Computed values

Pb₂S₃SeSn₂ [#123]; PBE (remark: doubtful: the cell and its end members may not have kept one structure); enthalpy of mixing ΔH_mix from the Pm3̄m end members Pb₄SeS₃ and Sn₄SeS₃: 9.988 meV atom⁻¹